We ran EAM (force field) on the AuPt$_{2}$Fe(110) surface [#123] (thickness t = 7.8 Å) and found that its surface energy γ is 2.0 J/m².
When GaZn$_{3}$Cu [#63] is calculated with PET-OMAD-S (machine-learned potential), the volume per atom is 14 Å3/atom.